Calculations on a single interstitial Al atom in a-InGaZnO₄ (charge +3, Fermi level at mid-gap, mean over cells' lowest sites) with HSE06 on r²SCAN geometries (remark: not checked against measurements; a learned potential made the glass) yield a solution energy relative to an isolated Al atom of -10.85 eV.
Calculations on a Pt_N center in titanium nitride Ti₂N [P4₂/mnm] (rich limits set by the pure elements or spontaneous vacancies, ignoring other compounds) with PBEsol on r²SCAN geometries (remark: not checked against measurements) yield a defect formation energy of dissolved Pt, Ti-rich chemical potentials, bulk Pt reference of 2.49 eV and a defect formation energy of dissolved Pt, N-rich chemical potentials, bulk Pt reference of 6.91 eV.
With r²SCAN, we obtain for an Au_C center in tantalum carbide TaC [Fm3̄m] (rich limits set by the pure elements or spontaneous vacancies, ignoring other compounds) (remark: not checked against measurements) a defect formation energy of dissolved Au, Ta-rich chemical potentials, bulk Au reference of 4.93 eV and a defect formation energy of dissolved Au, C-rich chemical potentials, bulk Au reference of 5.56 eV.
Calculations on a Clᵢ center in intermetallic OsAl [Pm3̄m] (most stable site, Cl next to 2 Al and 4 Os, Cl taken from Cl2 gas) with PBEsol on rescaled r²SCAN geometries (remark: not checked against measurements) yield an energy of solution ΔE_sol (ZPE not included) of 5.65 eV and a solution energy E_sol with r²SCAN ZPE of 5.70 eV.
Calculations on an added Ir atom in a-SiN:H (H content 20 at.%) (charge +1, Fermi level at mid-gap, mean over cells' lowest sites) with DD-PBE0 on r²SCAN geometries (remark: not checked against measurements; the glass is a bond-switching model; the glass settled further in some cells) yield a solution energy relative to an isolated Ir atom of -4.70 eV.
With RPBE on r²SCAN geometries, we obtain for an extra Ru atom in amorphous Ti38B25N37 (relaxed from the largest voids, mean over sites) (remark: not checked against measurements; a learned potential made the glass) an insertion energy relative to bulk Ru of 0.68 eV.
With r²SCAN, we obtain for a Cu_C center in titanium aluminum carbide Ti₂AlC [P6₃/mmc] (remark: not checked against measurements) an E_sol(Cu), μ_Cu = E_bulk(Cu), μ_C = E(diamond) of 5.95 eV.
Calculations on F at a vacancy trap on the Ni sublattice of intermetallic Ni₃Al [Pm3̄m] (F next to 1 Al and 2 Ni, including the vacancy's formation, F taken from HF with release of H2, removed Ni referred to the pure element) with r²SCAN (remark: not checked against measurements; run without spin, though r2SCAN would give the crystal moments) yield an energy of solution ΔE_sol (ZPE not included) of 2.84 eV and a ZPE-corrected solution energy of 2.77 eV.
With r²SCAN+rVV10 on r²SCAN geometries, we obtain for an extra Li atom in densified amorphous SiO2 (charge 0, mean over cells' lowest sites) (remark: not checked against measurements; the glass is a bond-switching model; charge or spin leaves the guest in some cells) an insertion energy relative to bulk Li of 0.11 eV and a solution energy relative to an isolated Li atom of -1.51 eV.
Calculations on interstitial I in CuAl2 [I4/mcm] (most stable site, I taken from I2 gas) with PBEsol on rescaled r²SCAN geometries (remark: not checked against measurements; the small cell strains the interstitial, raising its energy) yield an energy of solution ΔE_sol (ZPE not included) of 3.92 eV and a solution energy E_sol with r²SCAN ZPE of 3.93 eV.
With r²SCAN+rVV10 on r²SCAN geometries, we obtain for a single interstitial Cu atom in a-ZnSnO₃ (charge +2, Fermi level at mid-gap, mean over cells' lowest sites) (remark: not checked against measurements; a learned potential made the glass) an insertion energy relative to bulk Cu of -0.69 eV and a solution energy relative to an isolated Cu atom of -4.83 eV.
Calculations on F at a vacancy trap on the Ti sublattice of titanium silicide TiSi [Pnma] (F next to 3 Ti and 3 Si, including the vacancy's formation, F taken from HF with release of H2, removed Ti referred to the pure element) with PBEsol on rescaled r²SCAN geometries (remark: not checked against measurements) yield an energy of solution ΔE_sol (ZPE not included) of 4.37 eV and a solution energy E_sol with r²SCAN ZPE of 4.30 eV.
With PBEsol on r²SCAN geometries, we obtain for a single interstitial Cu atom in a-MgAl₂O₄ (charge -1, Fermi level at mid-gap, mean over cells' lowest sites) (remark: not checked against measurements; a learned potential made the glass) an insertion energy relative to bulk Cu of 3.73 eV and a solution energy relative to an isolated Cu atom of -0.34 eV.
With rev-vdW-DF2 on r²SCAN+rVV10 geometries, we obtain for one HF molecule in amorphous SiO2 (at one cell's lowest site, centred 2.78 Å from the nearest atom of the undisturbed glass, closest contact H to O 1.78 Å) (remark: not checked against measurements; a learned potential made the glass) an E(host + dissolved gas) − E(host) − E(free gas) of -0.46 eV.
Calculations on O trapped at a vacancy of Ti in TiB2 [P6/mmm] (O next to 2 B, including the vacancy's formation, O taken from H2O with release of H2, removed Ti referred to the pure element) with r²SCAN (remark: not checked against measurements) yield an energy of solution ΔE_sol (ZPE not included) of 8.12 eV and a ZPE-corrected solution energy of 7.92 eV.
With r²SCAN, we obtain for a Clᵢ center in ruthenium silicide RuSi [Pm3̄m] (most stable site, Cl next to 2 Si and 4 Ru, Cl taken from HCl with release of H2) (remark: not checked against measurements; the small cell strains the interstitial, raising its energy) an energy of solution ΔE_sol (ZPE not included) of 9.83 eV and a ZPE-corrected solution energy of 9.83 eV.
With PBE0-D3(BJ) on r²SCAN+rVV10 geometries, we obtain for one Kr atom in a-Si₄O₅N₂ (at one cell's lowest site, centred 2.68 Å from the nearest atom of the undisturbed glass, closest contact Kr to O 2.88 Å) (remark: not checked against measurements; a learned potential made the glass) an E(host + dissolved gas) − E(host) − E(free gas) of 0.15 eV.
With rev-vdW-DF2 on r²SCAN+rVV10 geometries, we obtain for one He atom in a-TiO₂ (at one cell's lowest site, centred 2.41 Å from the nearest atom of the undisturbed glass, closest contact He to O 2.46 Å) (remark: not checked against measurements; a learned potential made the glass) an E(host + dissolved gas) − E(host) − E(free gas) of 0.16 eV.
With r²SCAN, we obtain for a Ru_Ni center in nickel silicide NiSi [Pnma] (remark: not checked against measurements) a Ru impurity formation energy, referenced to bulk Ru and bulk Ni of -0.18 eV.
Calculations on Ru dissolved interstitially in a-SiCN:H with 21% H (charge +4, Fermi level at mid-gap, mean over cells' lowest sites) with r²SCAN (remark: not checked against measurements; the glass is a bond-switching model; the guest binds to a flaw of the glass in some cells; the glass settled further in some cells; charge or spin leaves the guest in some cells) yield an insertion energy relative to bulk Ru of 8.04 eV and a solution energy relative to an isolated Ru atom of 1.77 eV.
Calculations on a single interstitial Sb atom in a-Si₃N₄ (charge +3, Fermi level at mid-gap, mean over cells' lowest sites) with DD-PBE0 on r²SCAN geometries (remark: not checked against measurements; a learned potential made the glass; the guest binds to a flaw of the glass in some cells) yield a solution energy relative to an isolated Sb atom of 2.11 eV.
With r²SCAN+rVV10 on rescaled r²SCAN geometries, we obtain for the S–vacancy complex in Ir [Fm3̄m] (S next to 8 Ir, including the vacancy's formation, S taken from H2S with release of H2) (remark: not checked against measurements) an energy of solution ΔE_sol (ZPE not included) of 2.57 eV and a solution energy E_sol with r²SCAN ZPE of 2.48 eV.
Calculations on Cl at a vacancy trap on the Al sublattice of intermetallic CoAl [Pm3̄m] (Cl next to 8 Co and 1 Al, including the vacancy's formation, Cl taken from HCl with release of H2, removed Al referred to the pure element) with r²SCAN+rVV10 on rescaled r²SCAN geometries (remark: not checked against measurements; run without spin, though r2SCAN would give the crystal moments) yield an energy of solution ΔE_sol (ZPE not included) of 6.24 eV and a solution energy E_sol with r²SCAN ZPE of 6.24 eV.
Calculations on interstitial Si in Ta [Im-3m] with optB86b-vdW on r²SCAN geometries (remark: not checked against measurements) yield an E_sol(Si) vs. bulk Si of 2.55 eV.
Calculations on the N–vacancy complex in V [Im3̄m] (N next to 5 V, including the vacancy's formation, N taken from NH3 with release of H2) with PBEsol on rescaled r²SCAN geometries (remark: not checked against measurements; run without spin, though r2SCAN would give the crystal moments; a site further from the vacancy may bind it more) yield an energy of solution ΔE_sol (ZPE not included) of 0.65 eV and a solution energy E_sol with r²SCAN ZPE of 0.24 eV.
Calculations on an extra Ru atom in amorphous Si3N4 (charge +4, Fermi level at mid-gap, mean over cells' lowest sites) with r²SCAN (remark: not checked against measurements; a learned potential made the glass; charge or spin leaves the guest in some cells; the guest binds to a flaw of the glass in some cells) yield an insertion energy relative to bulk Ru of 8.56 eV and a solution energy relative to an isolated Ru atom of 2.29 eV.
With r²SCAN, we obtain for a Ni_C center in tungsten carbide W₂C [P3̄1m] (the lowest of the inequivalent sites, rich limits set by the pure elements or spontaneous vacancies, ignoring other compounds) (remark: not checked against measurements) a defect formation energy of dissolved Ni, W-rich chemical potentials, bulk Ni reference of 3.43 eV and a defect formation energy of dissolved Ni, C-rich chemical potentials, bulk Ni reference of 3.52 eV.
With r²SCAN+rVV10 on r²SCAN geometries, we obtain for a single interstitial Y atom in a-Si₄O₅N₂ (charge +1, Fermi level at mid-gap, mean over cells' lowest sites) (remark: not checked against measurements; a learned potential made the glass) an insertion energy relative to bulk Y of -2.36 eV and a solution energy relative to an isolated Y atom of -6.70 eV.
Calculations on Al on Ti's site in RuTi [Pm-3m] with PBEsol on r²SCAN geometries (remark: not checked against measurements) yield an Al impurity formation energy, referenced to bulk Al and bulk Ti of -0.38 eV.
Calculations on one H2 molecule in a-HfSiO₄ (at one cell's lowest site, centred 2.63 Å from the nearest atom of the undisturbed glass, closest contact H to O 2.26 Å) with r²SCAN+rVV10 (remark: not checked against measurements; a learned potential made the glass) yield an E(host + dissolved gas) − E(host) − E(free gas) of -0.16 eV and a ΔZPE of dissolution of 0.10 eV.
Calculations on the Cl–vacancy complex in Cu [Fm3̄m] (Cl next to 12 Cu, including the vacancy's formation, Cl taken from Cl2 gas) with RPBE on rescaled r²SCAN geometries (remark: not checked against measurements) yield an energy of solution ΔE_sol (ZPE not included) of 1.78 eV and a solution energy E_sol with r²SCAN ZPE of 1.78 eV.
With r²SCAN+rVV10, we obtain for one Ne atom in amorphous SiO₂ with one OH group per six Si atoms (Si₃₆O₇₅H₆ model) (at one cell's lowest site, centred 3.01 Å from the nearest atom of the undisturbed glass, closest contact Ne to H 3.01 Å) (remark: not checked against measurements; the glass is a bond-switching model) an E(host + dissolved gas) − E(host) − E(free gas) of -0.16 eV and a ΔZPE of dissolution of 0.01 eV.